Calculated properties

crystal  symmetry  case  theory  remark  result
(110)-oriented Nb<sub>3</sub>MoCo<sub>2</sub> surface  Fmm2  8.5 Å slab  PBE  -  DOS near E<sub>F</sub> (about ±0.2 eV) 1.149 states/eV per atom
(100)-oriented NbMoAs<sub>2</sub> surface  Imm2  6.7 Å slab  PBE  -  DOS near E<sub>F</sub> (about ±0.2 eV) 0.877 states/eV per atom
(11-20)-oriented PdNiSeTe surface  P3m1  7.9 Å slab  PBE  -  DOS near E<sub>F</sub> (about ±0.2 eV) 0.612 states/eV per atom
(001)-oriented NiSi surface  Pmmn  9.4 Å slab  WC  -  DOS near E<sub>F</sub> (about ±0.2 eV) 0.301 states/eV per atom
ZrIr<sub>3</sub>  -  (111) film, about 9 Å thick, with ruthenium in place of the outermost iridium  PBEsol  -  DOS near E<sub>F</sub> (about ±0.2 eV) 1.225 states/eV per atom; maximum site-projected spin moment 0.000 μB
Mo5As4  I4/m  (110) surface, 6.8 Å film  r2SCAN  -  DOS near E<sub>F</sub> (about ±0.2 eV) 0.774 states/eV per atom
Hf<sub>3</sub>ZrN<sub>4</sub>  Imm2  -  PBE  -  DOS near E<sub>F</sub> (about ±0.2 eV) 0.254 states/eV per atom
AlCu  P4/mmm  -  PW91  -  DOS near E<sub>F</sub> (about ±0.2 eV) 0.330 states/eV per atom; avg. Fermi velocity v<sub>F</sub> 9.483 10⁵ m/s
(111)-oriented simple cubic Ge surface  -  9.2 Å slab  r2SCAN  -  DOS near E<sub>F</sub> (about ±0.2 eV) 0.668 states/eV per atom
(10-11)-oriented hexagonal close-packed Cd surface  -  14.3 Å slab  LDA  doubtful: the cells may differ in a second way, such as a distortion that only some of them made, so their differences needn't come from the stated change  DOS near E<sub>F</sub> (about ±0.2 eV) 0.308 states/eV per atom
CoFe  -  (010) film, ~8 Å thick ({110} of the parent cubic lattice), outermost Fe replaced by Mn  optB86b-vdW  -  DOS near E<sub>F</sub> (about ±0.2 eV) 1.044 states/eV per atom; spin polarization near E<sub>F</sub> -27.92 %; maximum site-projected spin moment 3.166 μB
Ti2HfCN2  Imm2  (010) surface, 4.3 Å film  PBEsol  doubtful  DOS near E<sub>F</sub> (about ±0.2 eV) 0.460 states/eV per atom
ZrTiW2N2  Amm2  (010) surface, 14.1 Å film  r2SCAN  doubtful: the cells may differ in a second way, such as a distortion that only some of them made, so their differences needn't come from the stated change  DOS near E<sub>F</sub> (about ±0.2 eV) 0.578 states/eV per atom
(001)-oriented ZnSnSb<sub>2</sub> surface  P-4m2  4.7 Å slab  PBE+D3(BJ)  doubtful  DOS near E<sub>F</sub> (about ±0.2 eV) 0.304 states/eV per atom
(11-20)-oriented NiCdZnSn surface  P3m1  6.3 Å slab  PBE  doubtful  DOS near E<sub>F</sub> (about ±0.2 eV) 0.569 states/eV per atom
beta-MoGe2  I4/mmm  (001) surface, 4.1 Å film  PBE+rVV10L  -  DOS near E<sub>F</sub> (about ±0.2 eV) 1.330 states/eV per atom